Relaxed structures from a DFT study of an O vacancy near the interface of amorphous La2O3 on amorphous HfO2

They can include metastable forms and reference structures, such as a clean host or a free molecule. Learned potentials proposed many of the starting structures, and made any amorphous part.

A periodic cell (Hf40La36O133, charge +2), relaxed in r2SCAN:
209
Lattice="11 0 0 0 11 0 0 0 24.8596" pbc="T T T"
La 2.002 9.188 0.075
La 1.241 4.679 0.301
O 4.441 6.153 0.289
Hf 9.701 7.122 0.329
O 8.302 2.156 0.359
O 0.619 7.371 0.823
La 7.639 10.547 0.903
O 0.718 10.817 0.891
La 4.389 1.948 1.1
La 7.625 4.375 1.423
O 0.319 3.018 1.487
O 8.919 8.525 1.452
O 5.936 8.576 1.578
O 9.543 5.647 1.715
O 2.916 8.555 2.058
O 6.041 0.605 2.266
O 3.672 3.82 2.334
La 4.033 6.019 2.793
La 0.763 0.829 2.964
O 6.397 5.731 3.026
O 3.263 0.843 3.141
La 4.577 9.802 3.217
La 0.764 8.018 3.265
O 9.5 0.144 3.405
La 7.723 7.733 3.407
O 8.181 3.499 3.51
La 10.611 4.316 3.677
O 1.581 5.947 3.795
La 7.611 1.266 3.985
O 0.98 2.623 4.54
La 3.471 2.79 4.521
O 9.747 7.868 4.486
O 6.606 9.412 4.54
O 1.1 10.044 4.484
O 4.285 4.982 4.977
O 3.861 8.287 5.048
La 6.614 4.561 5.194
O 5.807 2.307 5.261
La 9.904 10.09 5.705
O 7.327 6.682 5.822
O 10.004 4.41 5.863
O 8.561 0.984 6.204
La 2.571 6.39 6.224
La 2.661 10.461 6.208
La 5.691 8.254 6.522
La 9.614 6.595 6.642
O 0.699 7.71 6.556
O 2.823 1.95 6.713
La 0.477 2.647 6.896
O 5.063 10.514 7.137
O 0.623 10.888 7.229
La 6.618 1.277 7.365
O 1.621 4.607 7.638
O 9.102 8.873 7.672
O 4.345 5.836 7.825
O 3.125 8.672 7.937
O 6.41 3.484 8.091
La 3.867 3.488 8.266
La 0.714 8.877 8.567
O 9.532 6.062 8.973
O 5.891 8.157 9.218
La 4.463 10.097 9.328
O 0.498 2.405 9.355
O 7.29 0.226 9.522
O 4.34 1.442 9.617
La 7.612 4.875 9.575
La 8.071 8.949 9.702
La 3.879 6.724 9.766
La 0.53 4.99 9.903
La 9.629 1.07 10.132
O 1.628 7.186 10.104
O 2.244 10.201 10.21
O 2.888 4.296 10.298
O 10.266 9.707 10.424
O 8.966 3.34 10.506
La 2.054 1.373 10.781
O 5.76 4.134 11.206
La 6.097 1.831 11.288
O 7.899 5.827 11.839
La 1.066 8.91 11.862
O 8.3 1.169 12.105
O 10.982 1.422 12.191
O 4.474 6.178 12.197
O 7.639 9.5 12.316
O 3.786 1.746 12.421
O 0.919 4.646 12.395
O 10.724 7.046 12.379
La 3.188 4.094 12.607
La 9.514 3.288 12.851
Hf 6.343 5.163 12.863
O 4.352 9.538 12.954
La 8.631 7.631 13.142
O 1.916 10.823 13.152
O 7.14 3.305 13.365
O 2.235 7.437 13.478
Hf 4.253 7.691 13.507
O 6.013 0.773 13.57
Hf 7.979 10.964 13.588
Hf 0.726 6.127 13.818
O 6.234 7.129 13.8
Hf 3.801 0.305 13.851
Hf 0.294 0.619 14.1
O 9.855 9.864 14.072
O 5.113 4.377 14.442
O 9.48 1.524 14.538
O 1.328 2.211 14.67
O 10.598 4.527 14.714
O 2.405 5.005 14.899
O 7.923 5.793 14.872
Hf 6.252 2.403 14.954
O 10.329 7.241 15.037
O 4.21 1.793 15.164
O 4.47 7.49 15.502
O 7.621 8.962 15.457
O 7.404 0.766 15.706
O 2.698 10.329 15.767
Hf 6.663 7.098 15.87
Hf 1.125 3.66 15.959
Hf 9.715 8.942 16.028
O 10.958 0.013 16.149
O 8.049 3.309 16.089
Hf 4.108 4.733 16.168
Hf 9.418 5.382 16.181
O 5.06 10.76 16.41
Hf 9.239 1.46 16.691
Hf 3.935 9.007 16.778
O 5.43 3.005 16.871
O 2.909 3.35 16.902
O 0.407 5.653 16.886
O 8.632 7.154 17.023
O 10.646 2.933 17.146
Hf 6.839 10.219 17.07
Hf 3.826 1.472 17.227
O 5.917 5.54 17.15
O 8.824 10.434 17.407
O 3.386 6.048 17.543
O 5.862 8.338 17.475
Hf 1.404 10.333 17.506
O 2.261 8.353 17.631
O 10.831 8.934 17.686
O 1.828 1.348 17.884
Hf 7.097 3.666 17.886
O 8.759 4.864 18.076
O 7.847 1.806 18.214
O 3.471 10.472 18.316
Hf 1.423 6.531 18.356
O 10.098 1.046 19.01
O 1.452 4.455 18.989
Hf 4.828 6.245 18.958
O 6.241 10.375 18.998
O 4.657 1.72 19.147
Hf 0.588 2.587 19.146
Hf 8.869 6.499 19.219
O 8.472 8.491 19.193
Hf 9.848 10.001 19.307
O 0.91 10.338 19.545
O 6.832 6.472 19.614
O 10.854 6.937 19.644
O 4.478 4.521 19.787
O 7.082 3.446 19.891
Hf 4.495 10.832 20.017
O 2.761 6.564 20.071
O 4.763 7.929 20.088
Hf 6.662 8.61 20.09
Hf 8.456 1.849 20.342
O 9.99 3.256 20.3
O 1.76 2.538 20.799
Hf 5.307 2.864 20.807
Hf 2.448 4.63 20.826
O 8.518 10.759 20.761
O 10.347 9.086 21.222
O 3.171 9.649 21.156
O 9.072 5.828 21.276
Hf 1.231 9.927 21.447
O 5.776 9.939 21.41
O 0.659 5.184 21.472
O 6.738 1.661 21.627
O 4.169 1.06 21.683
O 7.558 7.923 21.742
Hf 10.834 7.005 21.93
Hf 3.626 7.622 21.858
O 3.747 3.488 22.016
Hf 10.128 4.024 22.268
O 6.136 4.23 22.305
O 9.11 2.185 22.403
O 1.552 8.098 22.402
Hf 7.371 5.939 22.502
Hf 8.562 9.544 22.504
O 2.995 5.819 22.591
O 1.115 0.403 22.688
O 5.393 6.666 22.687
Hf 2.506 1.983 22.814
Hf 5.033 10.683 23.142
O 0.679 3.107 23.332
O 9.684 8.049 23.341
O 8.413 4.381 23.429
Hf 7.285 2.545 23.49
Hf 4.526 4.756 23.615
O 10.636 5.727 23.643
O 4.133 8.796 23.643
O 6.72 9.411 23.828
O 9.088 10.719 23.93
O 3.388 0.549 24.133
O 6.086 0.967 24.203
O 3.099 3.357 24.359
O 7.44 6.614 24.453
La 10.5 1.413 24.55
Hf 5.71 7.733 24.657
O 5.874 3.616 24.766

A periodic cell (Hf40La36O133, charge +2), relaxed in r2SCAN:
209
Lattice="11 0 0 0 11 0 0 0 24.8596" pbc="T T T"
La 1.999 9.236 0.063
O 8.282 2.16 0.325
La 1.241 4.738 0.252
O 4.427 6.185 0.263
Hf 9.701 7.172 0.313
O 0.628 7.383 0.799
La 7.603 10.616 0.888
O 0.727 10.873 0.905
La 4.391 1.973 1.106
La 7.655 4.36 1.347
O 8.947 8.619 1.407
O 0.262 3.12 1.473
O 5.947 8.612 1.556
O 9.459 5.784 1.785
O 2.932 8.598 2.031
O 6.062 0.677 2.329
O 3.731 3.794 2.368
La 4.016 6.044 2.759
O 6.401 5.737 2.905
La 0.77 0.823 2.995
O 3.278 0.855 3.218
La 0.79 7.996 3.235
La 4.6 9.805 3.216
La 7.793 7.713 3.292
O 8.132 3.433 3.434
O 9.525 0.198 3.522
La 10.608 4.357 3.629
O 1.591 5.921 3.697
La 7.612 1.224 4.101
O 9.789 7.825 4.45
O 0.957 2.678 4.489
La 3.439 2.821 4.548
O 6.759 9.497 4.482
O 1.118 10.009 4.46
O 4.275 5.038 4.926
La 6.624 4.583 4.987
O 4.004 8.261 4.997
O 5.859 2.396 5.567
O 7.378 6.625 5.632
La 9.913 10.005 5.734
O 9.875 4.352 5.83
La 2.688 10.396 6.176
O 8.734 0.997 6.348
La 2.757 6.42 6.303
La 6.024 8.355 6.438
O 2.67 1.798 6.602
La 9.614 6.55 6.601
O 0.729 7.603 6.584
La 0.3 2.559 6.805
O 5.087 10.463 7.089
O 0.667 10.638 7.227
O 8.498 8.786 7.371
La 6.737 1.143 7.489
O 1.592 4.479 7.593
O 4.426 5.41 7.938
O 3.226 8.395 7.906
La 3.548 3.275 8.247
La 0.919 8.693 8.619
O 9.526 6.257 8.967
O 0.487 2.174 9.204
O 7.413 2.592 9.198
La 4.596 9.93 9.287
O 5.91 7.915 9.362
O 4.33 1.322 9.506
O 7.01 10.8 9.531
La 7.805 4.823 9.727
La 8.128 8.764 9.659
La 4.021 6.486 9.848
La 9.525 1.193 10.049
La 0.549 4.923 9.976
O 1.74 7.021 10.155
O 10.286 9.774 10.229
O 2.404 9.985 10.284
O 2.74 3.882 10.404
La 2.053 1.226 10.712
O 9.552 3.686 10.668
La 6.042 1.823 11.149
O 5.77 4.198 11.137
O 7.838 5.897 11.838
La 0.925 8.98 11.875
O 8.289 1.27 12.039
O 0.047 1.306 12.184
O 3.782 1.612 12.347
O 4.332 6.043 12.319
O 7.666 9.559 12.328
O 10.656 7.08 12.36
O 0.92 4.69 12.456
La 3.084 3.877 12.765
Hf 6.287 5.159 12.841
La 9.617 3.3 12.927
La 8.561 7.674 13.177
O 2.014 10.728 13.225
O 7.135 3.331 13.344
Hf 8.03 0.044 13.546
O 2.114 7.589 13.496
O 6.002 0.753 13.581
Hf 0.684 6.194 13.803
O 6.165 7.175 13.798
Hf 4.106 7.443 13.763
Hf 3.872 0.373 13.983
O 9.922 9.889 14.029
Hf 0.406 0.63 14.111
O 4.304 9.358 14.342
O 9.552 1.508 14.529
O 5.148 4.425 14.477
O 1.307 2.36 14.565
O 10.577 4.604 14.731
Hf 6.263 2.449 14.934
O 2.4 5.102 14.889
O 7.891 5.811 14.864
O 4.168 2.011 15.044
O 10.283 7.272 15.051
O 7.676 8.975 15.442
O 7.473 0.799 15.644
O 4.399 7.029 15.647
Hf 6.646 7.104 15.87
O 2.707 10.888 15.895
Hf 1.111 3.759 15.958
Hf 9.745 9.008 16.007
O 8.065 3.337 16.069
Hf 4.13 4.809 16.194
Hf 9.371 5.417 16.186
O 10.972 10.996 16.155
O 5.115 0.017 16.415
Hf 3.951 9.167 16.456
Hf 9.263 1.468 16.668
O 5.423 3.037 16.856
O 2.868 3.391 16.875
O 0.377 5.681 16.898
Hf 6.843 10.288 17.03
O 10.681 2.921 17.129
O 8.571 7.145 17.05
Hf 3.748 1.508 17.171
O 5.926 5.56 17.239
O 2.26 8.387 17.219
O 5.762 8.485 17.225
O 8.833 10.452 17.404
Hf 1.424 10.347 17.545
O 3.314 5.983 17.663
O 10.841 8.92 17.705
Hf 7.093 3.66 17.875
O 1.832 1.358 18.035
O 8.756 4.856 18.087
O 7.853 1.797 18.182
O 3.496 10.35 18.244
Hf 1.414 6.608 18.31
O 1.405 4.515 19.004
Hf 4.803 6.259 18.992
O 6.245 10.341 18.97
O 10.101 1.052 19.058
O 4.61 1.695 19.124
Hf 0.574 2.633 19.154
Hf 8.86 6.512 19.208
O 8.463 8.505 19.197
Hf 9.843 10.004 19.308
O 0.92 10.299 19.55
O 6.825 6.514 19.648
O 10.838 6.958 19.649
O 4.447 4.55 19.836
O 7.036 3.418 19.869
Hf 4.472 10.798 19.949
O 2.72 6.641 20.089
O 4.767 7.972 20.072
Hf 6.678 8.635 20.139
Hf 8.437 1.85 20.334
O 9.946 3.285 20.298
O 1.726 2.599 20.82
Hf 5.252 2.84 20.783
Hf 2.421 4.672 20.825
O 8.484 10.757 20.76
O 3.15 9.66 21.149
O 10.335 9.117 21.222
O 9.055 5.846 21.279
O 5.749 9.969 21.396
O 0.637 5.215 21.498
Hf 1.218 9.947 21.465
O 4.123 1.063 21.649
O 6.699 1.66 21.624
Hf 3.606 7.651 21.846
O 7.572 7.951 21.785
Hf 10.815 7.033 21.92
O 3.727 3.505 22.019
Hf 10.1 4.042 22.257
O 6.123 4.234 22.288
O 9.08 2.197 22.386
O 1.535 8.125 22.418
Hf 7.353 5.951 22.489
Hf 8.567 9.584 22.521
O 2.979 5.844 22.592
O 1.092 0.432 22.693
O 5.381 6.688 22.666
Hf 2.486 2.01 22.81
Hf 5.007 10.72 23.117
O 0.656 3.137 23.33
O 9.711 8.107 23.346
O 8.388 4.39 23.431
Hf 7.253 2.56 23.454
Hf 4.517 4.774 23.596
O 4.125 8.83 23.632
O 10.588 5.754 23.653
O 6.709 9.456 23.818
O 9.093 10.754 23.947
O 3.369 0.573 24.126
O 6.055 0.994 24.208
O 3.084 3.384 24.365
O 7.439 6.65 24.431
La 10.491 1.457 24.562
Hf 5.705 7.765 24.635
O 5.856 3.636 24.752

A periodic cell (Hf40La36O133, charge -1, net moment 1 μB), relaxed in r2SCAN:
209
Lattice="11 0 0 0 11 0 0 0 24.8596" pbc="T T T"
La 1.979 9.176 0.086
O 8.265 2.132 0.343
La 1.232 4.678 0.331
O 4.409 6.156 0.268
Hf 9.666 7.111 0.322
O 0.594 7.343 0.806
La 7.591 10.574 0.932
O 0.692 10.81 0.903
La 4.331 1.945 1.117
La 7.589 4.327 1.411
O 8.914 8.548 1.421
O 0.253 3.032 1.474
O 5.899 8.588 1.567
O 9.46 5.679 1.748
O 2.897 8.535 2.038
O 5.987 0.638 2.279
O 3.584 3.805 2.316
La 3.952 6.037 2.8
O 6.322 5.697 2.91
La 0.691 0.776 3.002
O 3.213 0.836 3.152
La 0.685 7.972 3.238
La 4.537 9.781 3.24
La 7.681 7.687 3.335
O 9.432 0.152 3.447
O 8.076 3.422 3.481
La 10.547 4.312 3.659
O 1.501 5.894 3.662
La 7.492 1.183 4.104
O 9.703 7.792 4.432
O 6.694 9.508 4.441
O 1.062 9.966 4.445
O 0.89 2.61 4.494
La 3.368 2.8 4.527
O 4.185 4.984 4.936
O 3.961 8.197 4.957
La 6.533 4.545 5.089
O 5.718 2.32 5.391
O 7.277 6.666 5.564
La 9.78 9.978 5.712
O 9.889 4.342 5.82
La 2.609 10.428 6.212
O 8.487 0.906 6.287
La 2.614 6.486 6.318
La 5.913 8.339 6.511
O 2.642 1.851 6.634
La 9.482 6.512 6.636
O 0.55 7.618 6.578
La 0.299 2.571 6.851
O 5.037 10.488 7.054
O 0.491 10.746 7.161
O 8.504 8.738 7.417
La 6.583 1.22 7.532
O 1.532 4.487 7.577
O 2.998 8.629 7.767
O 4.168 5.654 7.872
La 3.565 3.408 8.21
La 0.676 8.79 8.591
O 9.585 6.145 8.979
O 5.805 7.967 9.055
O 0.487 2.252 9.235
La 4.413 9.954 9.317
O 7.621 2.378 9.352
O 4.324 1.398 9.461
O 6.824 10.759 9.586
La 7.851 4.67 9.707
La 7.954 8.78 9.714
La 4.022 6.542 9.927
La 0.542 4.975 9.99
La 9.568 1.118 10.094
O 1.756 7.124 10.109
O 2.128 10.213 10.052
O 10.12 9.728 10.188
O 2.805 4.024 10.374
La 2.061 1.356 10.707
O 9.634 3.701 10.751
O 5.859 4.113 11.147
La 6.072 1.7 11.165
O 7.824 5.965 11.767
La 1.272 8.863 11.822
O 8.341 1.216 12.084
O 0.087 1.286 12.24
O 3.802 1.647 12.347
O 4.415 5.96 12.344
O 10.8 7.088 12.396
O 7.715 9.522 12.372
O 0.983 4.673 12.492
La 3.164 3.912 12.755
Hf 6.357 5.131 12.826
La 9.697 3.249 12.963
La 8.678 7.653 13.15
O 2.032 10.672 13.273
O 7.228 3.332 13.38
Hf 4.265 7.674 13.44
Hf 8.054 0.009 13.593
O 6.057 0.755 13.583
O 2.261 7.5 13.609
O 6.245 7.166 13.745
Hf 3.904 0.297 13.913
Hf 0.771 6.172 13.865
Hf 0.412 0.548 14.142
O 9.906 9.858 14.138
O 5.191 4.351 14.473
O 4.468 9.414 14.515
O 9.563 1.46 14.567
O 1.29 2.276 14.65
O 10.621 4.575 14.772
Hf 6.285 2.43 14.929
O 2.402 5.029 14.921
O 7.923 5.814 14.887
O 4.208 1.904 15.049
O 10.335 7.239 15.073
O 4.468 7.045 15.541
O 7.674 8.929 15.49
O 7.479 0.752 15.687
Hf 6.597 7.097 15.805
O 2.736 10.832 15.949
Hf 1.14 3.698 16.002
O 8.096 3.303 16.085
Hf 4.136 4.862 16.135
Hf 9.743 8.932 16.072
Hf 9.399 5.406 16.198
O 10.989 10.988 16.218
Hf 3.977 9.085 16.478
O 5.138 10.987 16.576
Hf 9.28 1.425 16.678
O 5.458 2.994 16.851
O 2.933 3.394 16.87
O 0.403 5.654 16.931
Hf 3.773 1.488 17.148
O 8.691 7.155 17.093
Hf 6.857 10.233 17.067
O 10.682 2.889 17.177
O 5.946 5.54 17.226
O 2.234 8.34 17.208
O 5.787 8.412 17.294
O 8.849 10.425 17.455
Hf 1.454 10.319 17.567
O 3.341 6.005 17.656
O 10.861 8.898 17.764
Hf 7.107 3.627 17.865
O 1.855 1.35 18.048
O 8.757 4.845 18.09
O 7.889 1.781 18.216
Hf 1.433 6.616 18.31
O 3.482 10.26 18.32
O 1.431 4.472 19.007
Hf 4.842 6.236 18.971
O 6.271 10.312 19.021
O 10.117 1.028 19.13
O 4.618 1.671 19.142
Hf 0.58 2.601 19.172
Hf 8.885 6.5 19.205
O 8.474 8.49 19.244
Hf 9.86 9.988 19.344
O 0.937 10.289 19.586
O 6.849 6.487 19.66
O 10.855 6.931 19.674
O 4.457 4.542 19.838
O 7.035 3.405 19.873
Hf 4.484 10.777 19.959
O 2.704 6.627 20.1
O 4.774 7.924 20.089
Hf 6.68 8.602 20.159
O 9.947 3.273 20.322
Hf 8.444 1.836 20.351
O 1.724 2.572 20.845
Hf 5.259 2.82 20.781
Hf 2.428 4.653 20.819
O 8.494 10.739 20.804
O 3.166 9.636 21.191
O 9.062 5.83 21.299
O 10.345 9.09 21.253
O 5.748 9.929 21.426
O 0.643 5.178 21.507
Hf 1.229 9.918 21.49
O 6.704 1.649 21.631
O 4.126 1.04 21.667
O 7.563 7.923 21.812
Hf 10.822 6.997 21.937
Hf 3.611 7.62 21.851
O 3.729 3.483 22.015
Hf 10.105 4.017 22.284
O 6.119 4.216 22.3
O 9.082 2.172 22.415
O 1.539 8.092 22.44
Hf 7.353 5.922 22.497
Hf 8.56 9.551 22.546
O 2.981 5.819 22.591
O 1.08 0.414 22.701
O 5.378 6.663 22.677
Hf 2.479 1.993 22.811
Hf 4.99 10.685 23.134
O 0.648 3.105 23.356
O 8.383 4.368 23.44
O 9.702 8.063 23.36
Hf 7.244 2.535 23.478
Hf 4.506 4.751 23.605
O 10.601 5.716 23.662
O 4.115 8.794 23.656
O 6.7 9.422 23.843
O 9.076 10.713 23.98
O 3.349 0.547 24.136
O 6.044 0.967 24.203
O 3.069 3.362 24.353
O 7.424 6.615 24.444
La 10.476 1.419 24.57
Hf 5.689 7.733 24.654
O 5.835 3.603 24.76

A periodic cell (Hf40La36O133), relaxed in r2SCAN:
209
Lattice="11 0 0 0 11 0 0 0 24.8596" pbc="T T T"
La 1.953 9.254 0.041
O 8.233 2.177 0.349
O 4.412 6.169 0.293
Hf 9.607 7.148 0.284
La 1.131 4.797 0.418
O 0.521 7.48 0.758
La 7.587 10.59 0.917
O 0.67 10.856 0.909
La 4.421 1.937 1.129
La 7.513 4.37 1.38
O 8.86 8.564 1.426
O 0.229 3.005 1.525
O 5.89 8.599 1.569
O 9.467 5.645 1.651
O 2.878 8.584 2.019
O 6.037 0.605 2.352
O 4.274 3.701 2.535
La 3.991 6.023 2.752
O 1.508 5.636 2.891
O 6.378 5.815 2.943
La 0.753 0.759 3.007
O 3.245 0.838 3.198
La 0.774 7.89 3.163
La 4.557 9.762 3.236
La 7.743 7.724 3.35
O 9.45 0.196 3.485
O 8.042 3.445 3.469
La 10.502 4.227 3.581
La 7.542 1.205 4.142
O 9.806 7.683 4.397
O 1.084 9.903 4.41
O 0.958 2.63 4.485
O 6.767 9.501 4.511
La 3.42 2.779 4.577
La 6.472 4.591 4.988
O 4.082 5.074 4.965
O 3.981 8.201 4.971
O 5.775 2.422 5.653
O 7.348 6.566 5.666
La 9.851 9.957 5.684
O 9.944 4.302 5.838
La 2.664 10.323 6.197
O 8.622 0.91 6.306
La 2.806 6.45 6.515
La 6.026 8.334 6.538
O 2.67 1.753 6.633
La 9.603 6.482 6.608
O 0.705 7.534 6.564
La 0.338 2.531 6.827
O 5.078 10.42 7.095
O 0.569 10.633 7.141
O 8.536 8.73 7.372
La 6.667 1.098 7.543
O 1.637 4.448 7.614
O 3.131 8.504 7.828
O 4.465 5.409 7.97
La 3.589 3.261 8.261
La 0.751 8.736 8.604
O 9.612 6.191 8.973
O 5.91 7.902 9.118
O 0.487 2.192 9.213
O 7.473 2.543 9.216
La 4.479 9.876 9.377
O 4.379 1.311 9.489
O 6.992 10.78 9.571
La 7.862 4.771 9.748
La 8.068 8.767 9.704
La 0.59 4.916 9.996
La 4.118 6.427 9.996
O 2.201 10.136 10.037
La 9.527 1.141 10.068
O 1.829 7.019 10.09
O 10.193 9.774 10.137
O 2.788 3.893 10.418
La 2.032 1.275 10.74
O 9.598 3.676 10.7
O 5.846 4.19 11.13
La 6.053 1.775 11.169
O 7.891 5.88 11.847
La 1.318 8.816 11.828
O 8.31 1.24 12.05
O 0.057 1.314 12.223
O 3.796 1.622 12.335
O 7.742 9.525 12.34
O 4.372 5.919 12.398
O 10.798 7.106 12.398
O 0.954 4.677 12.493
La 3.11 3.853 12.825
Hf 6.337 5.13 12.872
La 9.655 3.274 12.952
La 8.669 7.656 13.168
O 2.007 10.693 13.223
O 7.174 3.304 13.363
Hf 4.246 7.652 13.463
Hf 8.039 0.021 13.566
O 6.034 0.739 13.572
O 2.237 7.505 13.643
O 6.234 7.163 13.737
Hf 3.887 0.291 13.922
Hf 0.747 6.173 13.881
Hf 0.388 0.564 14.129
O 9.882 9.873 14.139
O 9.542 1.478 14.538
O 5.177 4.349 14.495
O 4.44 9.405 14.507
O 1.279 2.293 14.633
O 10.593 4.573 14.77
Hf 6.254 2.416 14.937
O 2.375 5.033 14.931
O 7.888 5.799 14.893
O 4.175 1.921 15.029
O 10.303 7.242 15.071
O 7.647 8.933 15.481
O 4.457 7.042 15.55
O 7.465 0.756 15.668
Hf 6.586 7.101 15.821
O 2.706 10.834 15.919
Hf 1.114 3.699 16.013
O 8.067 3.305 16.079
Hf 9.713 8.946 16.067
O 10.963 0.015 16.206
Hf 4.117 4.867 16.154
Hf 9.372 5.399 16.204
O 5.115 0.003 16.538
Hf 3.952 9.092 16.477
Hf 9.253 1.439 16.667
O 5.431 2.989 16.853
O 2.91 3.399 16.874
O 0.379 5.659 16.925
O 8.648 7.154 17.082
Hf 6.83 10.249 17.06
Hf 3.747 1.494 17.152
O 10.646 2.905 17.176
O 5.919 5.541 17.245
O 2.216 8.352 17.217
O 5.765 8.429 17.292
O 8.823 10.438 17.441
Hf 1.426 10.335 17.553
O 3.317 6.012 17.663
O 10.834 8.916 17.75
Hf 7.078 3.63 17.867
O 1.821 1.368 18.032
O 8.725 4.851 18.095
O 7.865 1.786 18.207
Hf 1.407 6.62 18.313
O 3.461 10.302 18.292
O 1.404 4.485 19.012
Hf 4.809 6.237 18.989
O 6.234 10.335 19.007
O 10.088 1.045 19.134
O 4.582 1.691 19.141
Hf 0.554 2.613 19.183
Hf 8.852 6.512 19.204
O 8.442 8.503 19.227
Hf 9.831 10.004 19.332
O 0.911 10.312 19.569
O 6.817 6.494 19.678
O 10.824 6.952 19.663
O 6.995 3.401 19.87
O 4.409 4.546 19.861
Hf 4.45 10.8 19.955
O 2.677 6.638 20.102
O 4.743 7.941 20.081
Hf 6.648 8.623 20.146
Hf 8.415 1.851 20.346
O 9.918 3.293 20.319
Hf 5.216 2.832 20.799
Hf 2.393 4.666 20.835
O 8.453 10.756 20.783
O 1.691 2.59 20.86
O 10.318 9.123 21.239
O 3.132 9.657 21.171
O 9.034 5.856 21.29
O 5.717 9.95 21.416
O 0.61 5.206 21.503
Hf 1.2 9.954 21.478
O 6.671 1.658 21.643
O 4.096 1.062 21.668
Hf 3.579 7.647 21.843
O 7.528 7.952 21.801
Hf 10.792 7.028 21.924
O 3.685 3.493 22.061
Hf 10.085 4.04 22.282
O 6.075 4.244 22.276
O 9.06 2.192 22.41
O 1.508 8.128 22.431
Hf 7.312 5.942 22.468
Hf 8.524 9.585 22.529
O 2.953 5.848 22.592
O 1.067 0.426 22.725
O 5.343 6.695 22.684
Hf 2.433 2.033 22.866
Hf 4.97 10.722 23.123
O 9.656 8.091 23.331
O 0.621 3.129 23.367
O 8.349 4.394 23.418
Hf 7.229 2.56 23.463
Hf 4.46 4.771 23.614
O 4.095 8.832 23.648
O 10.568 5.758 23.656
O 6.683 9.447 23.836
O 9.062 10.739 23.967
O 3.335 0.58 24.139
O 6.034 0.977 24.224
O 7.396 6.638 24.428
O 3.037 3.43 24.455
La 10.444 1.463 24.589
Hf 5.671 7.768 24.637
O 5.825 3.619 24.715
